{"compound": "Ba2FeWO6", "space_group": "I4/mmm", "method": "r2SCAN+U", "density [g/cm^3]": 7.44}
{"compound": "HfPdP", "space_group": "Pnma", "method": "r2SCAN meta-GGA", "density [g/cm^3]": 11.23, "energy above the convex hull of competing phases [meV per atom]": 70, "cohesive energy E_c [eV/atom]": 5.65, "DOS at E_F [per eV per atom]": 0.45}
{"compound": "TiTc2Al", "space_group": "Fm-3m", "method": "r2SCAN meta-GGA", "density [g/cm^3]": 7.83, "cohesive energy E_c [eV/atom]": 5.61, "DOS at E_F [per eV per atom]": 1.19}
{"compound": "NaSiBO4", "space_group": "P6_3", "system": "treated as non-magnetic", "method": "r2SCAN meta-GGA", "density [g/cm^3]": 2.93, "cohesive energy E_c [eV/atom]": 6.03}
{"compound": "Na2LuBiS4", "space_group": "R-3m", "method": "r2SCAN+rVV10", "density [g/cm^3]": 5.19, "energy above the convex hull of competing phases [meV per atom]": 6, "cohesive energy E_c [eV/atom]": 4.20}
{"compound": "AgCuZr2F11", "space_group": "Cmmm", "method": "r2SCAN meta-GGA", "density [g/cm^3]": 4.10, "energy above the convex hull of competing phases [meV per atom]": 117, "cohesive energy E_c [eV/atom]": 4.97}
{"compound": "NiSbO4", "space_group": "I4_1md", "method": "r2SCAN+U", "density [g/cm^3]": 6.37, "DOS at E_F [per eV per atom]": 0.032}
{"compound": "CoSbO4", "space_group": "P2/c", "method": "r2SCAN+U", "density [g/cm^3]": 6.76, "energy above the convex hull of competing phases [meV per atom]": 59}
{"compound": "PbBiO2I", "space_group": "Cmcm", "method": "r2SCAN meta-GGA", "density [g/cm^3]": 8.35, "energy above the convex hull of competing phases [meV per atom]": -49, "cohesive energy E_c [eV/atom]": 3.63}
{"compound": "Ba6Mn2PdTe3O18", "space_group": "P-3m1", "method": "r2SCAN+U", "density [g/cm^3]": 6.75, "energy above the convex hull of competing phases [meV per atom]": 15}
{"compound": "K2Li3Mn4O10", "space_group": "P1", "method": "r2SCAN+U", "density [g/cm^3]": 3.50}
{"compound": "YPt5P", "space_group": "P4/mmm", "method": "r2SCAN meta-GGA", "density [g/cm^3]": 15.89, "cohesive energy E_c [eV/atom]": 6.00, "DOS at E_F [per eV per atom]": 0.21}
{"compound": "LaZrF7", "space_group": "P2_1", "method": "r2SCAN meta-GGA", "density [g/cm^3]": 3.84, "energy above the convex hull of competing phases [meV per atom]": 33, "cohesive energy E_c [eV/atom]": 5.97}
{"compound": "Ti3O4F4", "space_group": "C2", "method": "r2SCAN+rVV10", "density [g/cm^3]": 3.77, "cohesive energy E_c [eV/atom]": 6.19}
{"compound": "CsPS3", "space_group": "R3", "method": "r2SCAN+rVV10", "density [g/cm^3]": 2.70, "energy above the convex hull of competing phases [meV per atom]": 61, "cohesive energy E_c [eV/atom]": 3.50}
{"compound": "Sr2VTcO6", "space_group": "Cmmm", "method": "r2SCAN+U", "density [g/cm^3]": 5.86, "energy above the convex hull of competing phases [meV per atom]": 15}